Computed values

r²SCAN with HSE06 band edges gives As on S's site in Th2S5 [Pbcn] (site 8d at 0.1 0.4 0.15) (remark: further charges may be stable) a ZPL of the conduction-band-to-defect transition (initial charge state 0) of 2.12 eV, a Franck–Condon shift for electron capture at charge 0 of 0.40 eV, a mean phonon energy of the q → q − 1 electron-capture transition with q = 0 of 21 meV, a lower bound on the HR factor for electron capture at charge 0 of 19.4, a classical activation energy for non-radiative electron capture by a centre of charge 0 of 1.85 eV and a free-to-bound emission peak (radiative electron capture, initial q = 0) of 1.72 eV. DFT-r2SCAN gives a neutral oxygen-site vacancy in silver dichromate [P-1] (site 2i at 0.39 0.44 0.67, O-rich) an E_f (unrelaxed) of 3.61 eV and a change in total magnetic moment of 2 μ_B. r²SCAN+rVV10 with HSE06 band edges predicts that antisite palladium on the germanium sublattice in PdGeS3 [C2/m] (in the growth that favours it most) has a defect formation energy with E_F halfway between the VBM and CBM of 2.29 eV. r²SCAN with HSE06 band edges predicts that strontium at the silver position in silver indium tungstate [P2/c] (remark: further charges may be stable) has a luminescence band width at 300 K for capture of a hole by the defect with charge 0 of 0.56 eV. DFT-HSE06 predicts that Cl on S's site in perovskite SrHfS3 [Pnma] (site 4c at 0.48 0.25 0.59) has a (+/0) donor level above the valence band of 2.32 eV and a (+/0) donor level below the conduction band of 0.00 eV. HSE06 on a learned potential's paths predicts that indium vacancy migration in luzonite-type In0.25Ga0.75P [P-43m] (ion charge: 3, path: the easiest) has an E_m (hops between the migrating species' own sites only) of 4.08 eV. r²SCAN with HSE06 band edges predicts that Pb vacancy in NaPbB5O9 [P21/c] has an unpaired electron count at charge -1 of 1 and an unpaired electron count at charge -2 of 0.00. r²SCAN with HSE06 band edges gives chlorine at the oxygen position in lanthanum rhodate [Pnma] (site 8d at 0.2 0.55 0.7, in the growth that favours it most) (remark: further charges may be stable) a defect formation energy with E_F halfway between the VBM and CBM of 2.56 eV. r²SCAN+rVV10 predicts that a (100)-oriented surface of silicon diselenide [P21/c] (Se termination above Se and Si) has an E_surf of 0.12 J/m². DFT-r2SCAN predicts that the (001) surface of MgZnZrO4 [Imma] (ending in Zr2O4 over Zn, from the bulk band edges) has a conduction band minimum below the vacuum level of 2.35 eV. DFT-r2SCAN gives carbon at the gallium position in α-gallium nitride a (2+/+) double donor level above the valence band of -0.27 eV. DFT-r2SCAN predicts that the (010) surface of Sc2Mo3Si4 [Pnma] (ending in Si over Sc) has a shift of the outer Si atoms toward the vacuum, relative to the slab midplane of 0.03 Å.